Simulation summary

Crystal	Case	Functional	Remark	Electric quadrupole coupling constant C_Q of the O-17 nucleus [MHz]
underdense amorphous InGaZnO4 of density 5.24 g/cm³	O atom (bonded to 3 In and 1 Zn; 3.42 Å from the defect) at an O vacancy holding one H (charge -1; as H on metal; the missing O was bonded to 1 In, 1 Ga and 1 Zn; nearest metals Ga at 1.7 Å, Zn at 1.9 Å, Zn at 2.9 Å, In at 3.2 Å and In at 3.6 Å)	HSE06 on r²SCAN geometries	such values missed their lab check; a learned potential made the glass; it may ionize in a larger cell; metals trap two of the electrons, and in HSE06 such forms are almost never as stable as charge +1	3.78